crystal, space group, system, theory, remark, result
ZrTi2InB, P2/m, -, PBEsol, -, electronic DOS in a window of about ±0.4 eV centered on the Fermi energy 0.691 states/eV per atom
Al2AgTi, No. 123, "neutral antisite Ti on the Ag sublattice (TiAg), 32-atom cell", HSE06, -, electronic DOS in a window of about ±0.4 eV centered on the Fermi energy 0.406 states/eV per atom
Nb3TiC2Sn2, P3m1, "Al substituting for Sn (next to 6 Nb and 6 Sn), 1 in 8", HSE06, -, electronic DOS in a window of about ±0.4 eV centered on the Fermi energy 0.407 states/eV per atom
ordered CoZnSn0.5Si0.5, No. 38, -, PBEsol, -, electronic DOS in a window of about ±0.4 eV centered on the Fermi energy 0.596 states/eV per atom
V2NiSe6, No. 12, "S on the Se site (S_{Se}) (site 2 of 3), 1 in 18", LDA, -, electronic DOS in a window of about ±0.4 eV centered on the Fermi energy 0.361 states/eV per atom
ordered BaIn2.5Al1.5, No. 21, "Ga on the Al site (GaAl) (5-fold site), 1 in 9", r2SCAN, -, electronic DOS in a window of about ±0.4 eV centered on the Fermi energy 0.262 states/eV per atom
copper germanium telluride, No. 43, "neutral Te vacancy defect (VTe) (site 3 of 3), 24-atom cell", r2SCAN+SOC, -, electronic DOS in a window of about ±0.4 eV centered on the Fermi energy 0.337 states/eV per atom
Mg2NiGa3, Cmcm, -, vdW-DF2, -, electronic DOS in a window of about ±0.4 eV centered on the Fermi energy 0.347 states/eV per atom
Al8MgSr3, No. 160, -, PBEsol, -, electronic DOS in a window of about ±0.4 eV centered on the Fermi energy 0.550 states/eV per atom
In3Sn5, Pmmm, "neutral Sn-on-In antisite (next to 2 In and 10 Sn), 32-atom cell", PBEsol, -, electronic DOS in a window of about ±0.4 eV centered on the Fermi energy 0.513 states/eV per atom
RuNbTa, No. 42, -, PBEsol, "doubtful: the average over energy may be far from the value at the Fermi level itself, and can even change the other way", electronic DOS in a window of about ±0.4 eV centered on the Fermi energy 0.852 states/eV per atom
FeLaSi2, No. 11, "neutral B in an interstitial position (B_{i}), 32-atom cell", LDA, -, electronic DOS in a window of about ±0.4 eV centered on the Fermi energy 0.546 states/eV per atom
W5MoN6, P3m1, "Ta substituting for W (site 5 of 5), 1 in 20", r2SCAN, -, electronic DOS in a window of about ±0.4 eV centered on the Fermi energy 0.642 states/eV per atom
Sn7Ge2Si5, No. 44, "Bi on the Sn site (BiSn) (site 6 of 7), 1 in 14", r2SCAN, -, electronic DOS in a window of about ±0.4 eV centered on the Fermi energy 0.195 states/eV per atom
PdPt6Fe7, No. 123, "Ru on the Fe site (RuFe) (site 1 of 4), 14.3% Ru", MVS, -, electronic DOS in a window of about ±0.4 eV centered on the Fermi energy 0.670 states/eV per atom; spin polarization near the Fermi level -38.96 %; total magnetization of the cell 23.44 μB; largest atomic spin magnetic moment 3.234 μB
Ti8C3N4, No. 12, "neutral N vacancy defect (VN) (site 2 of 3), 30-atom cell", optB88-vdW, -, electronic DOS in a window of about ±0.4 eV centered on the Fermi energy 0.506 states/eV per atom